Calculations on the (103) face of YCo2Ge2 (#139) (terminated by Co over Ge) with DFT-r2SCAN yield an E_vac − EF of 4.32 eV.

Calculations on the (100) surface of DyCoGa5 (P4/mmm) (ending in half a plane of Ga over DyCoGa2) with DFT-r2SCAN yield an E_vac − EF of 4.38 eV.

Calculations on the (0001) face of Y2Ni12As7 (#174) (terminated by YNi6As4 over YNi6As3) with DFT-r2SCAN yield an E_vac − EF of 4.47 eV.

Calculations on the (011) face of RhZn5 (#71) (terminated by Zn over Zn and Zn) with DFT-r2SCAN yield an E_vac − EF of 4.33 eV.

Calculations on the (101) face of LaNiRuSi2 (#119) (terminated by La over Ru) with DFT-r2SCAN yield an E_vac − EF of 2.12 eV.

With DFT-r2SCAN, we obtain for the (102) surface of ScHf2NiIr2Al3 (Amm2) (ending in NiAl over Sc) an E_vac − EF of 4.30 eV.

With DFT-r2SCAN, we obtain for the (110) surface of AlTa3N4 (Pm-3m) (ending in half a plane of Ta2N2 over AlTaN2) an E_vac − EF of 3.71 eV.

With r2SCAN+rVV10, we obtain for the (100) face of PrSbTe (#129) (terminated by a half-occupied layer of PrSbTe over PrSbTe) an E_vac − EF of 4.19 eV.